Formula	Space group	Method	Electronic dielectric permittivity ε_el (r2SCAN meta-GGA)
CuLuTeSe	P3m1	r2SCAN	9.34